First-principles data

Experiment gives Na2TiF6 (P321) a refractive index of 1.419 (at 589 nm, middle principal value). Within HSE06, on the structure from r2SCAN+rVV10, of the electrons alone, at long wavelengths, Na2TiF6 (space group P321) is found to have a refractive index from the HSE06 hybrid functional of 1.418 and a birefringence at the HSE06 level of 0.011. K3CoF6 (space group Fm-3m) was studied in HSE06, on the structure from r2SCAN, of the electrons alone, where its refractive index from the HSE06 hybrid functional equals 1.444 and its birefringence at the HSE06 level equals 0.000.